Simulation summary

MS2 predicts that delafossite ScAgO2 has a calculated smallest direct gap of 2.800 eV. GW (G₀W₀@PBEsol) gives zinc(II) selenide (ZnSe) ((001) in-plane biaxial strain of +1%) a calculated smallest direct gap of 1.965 eV. Measurements on unstrained ZnSe (zincblende, F-43m) find a band gap of 2.67 eV. AM05 predicts that Li3AlH6 (R-3) has a calculated smallest direct gap of 3.701 eV. PBEsol gives rhombohedral strontium nitride bromide (Sr2NBr) (R-3m) (with the lattice vectors of Sr2NCl) a calculated smallest direct gap of 1.747 eV.